Simulation summary

bare Ag(111) substrate, ordered monolayer of the thiol C12H10S (R-SH → RS* + ½ H2, R = biphenyl-4-yl) by BEEF-vdW on rev-vdW-DF2 geometries (remark: this kind of calculation missed its lab check; without the metal adatoms that real thiolates bind) → packing density with the lowest energy per molecule (out of 3.47, 3.97 and 4.63) 3.47 molecules/nm²
gaseous Fe(CO)3(SMe2), name: tricarbonyl(dimethyl sulfide)iron by ωB97X-D3(BJ) (remark: a ground state's spin is unsure) → Hirshfeld charge on the Fe atom -0.06 e, Hirshfeld charge on each carbonyl ligand -0.08 e, Hirshfeld charge on the dimethyl sulfide ligand 0.28 e, Hirshfeld spin population on the Fe atom 1.88, Hirshfeld spin population on each carbonyl ligand 0.01, Hirshfeld spin population on the dimethyl sulfide ligand 0.11
Cu on the Si site at the (112)[1-10] symmetric tilt grain boundary in C11b MoSi₂, solute concentration at the boundary of 1 atom/0.82 nm² by r²SCAN (remark: not checked against measurements) → segregation energy from a substitutional site in bulk MoSi2 (negative if bound) (most stable site) -0.68 eV
CH4 adsorbed on fluorinated anatase TiO2(101), with 5.2 terminal F and 5.2 bridging F per nm², coverage 0.86 per nm², intact by r²SCAN+rVV10 → shortest nonbonded distance from adsorbate H to surface F 2.54 Å, largest change in C-H bond length on adsorption 0.001 Å